## cubic CeNi (space group Pm-3m)
OFR2 results
volume per atom: 18.9 A^3/atom